Calculated properties

compound & system & functional & remark & result \\
\hline
a 4-atom Bi cluster on a free monolayer of MoS2, with one top S in 16 missing & lowest form found, unreacted with the surface & r2SCAN+rVV10 & this method missed its lab check & binding energy per atom against free atoms (positive if bound) 2.28 eV \\
adsorbed platinum cluster of 2 atoms on clean InP(110) & lowest-energy structure found, surface reactions included & PBEsol & the same calculation in r2SCAN+rVV10 missed its lab check; may include a change of the surface itself; an atom lies within the surface; it reacts with the surface, and a lower structure may well be missing; the program warned about an electronic state & binding energy per atom against free atoms (positive if bound) 6.26 eV \\
Bi_4 cluster on H-terminated 4H-SiC(0001) (one H per top-layer Si atom) & most stable structure located, not reacted with the substrate & r2SCAN+rVV10 & this method missed its lab check & binding energy per atom against free atoms (positive if bound) 2.07 eV; energy to split into adsorbed clusters of 2 and 2 atoms 3.31 eV \\